hexagonal Pd2Ge (P-62m); DFT-PBEsol; average volume per atom: 14.7 Å^3/atom
Ni-Ag-In compound NiAgIn (P3m1); MACE-MPA-0 (machine-learned potential); lowest optical-branch frequency at the BZ center (negative for an imaginary mode): 71.54 1/cm
SnPtSe4 (tin platinum selenide) (C2/m); r2SCAN+D3(BJ)-ATM; formation energy per atom: -0.46 eV/atom
Tl2As2TiS6 (P-3), (10-10) facet, 5.7 Å film; PW91 (remark: doubtful: it includes the strain energy of another functional's geometry); surface energy: 0.30 J/m2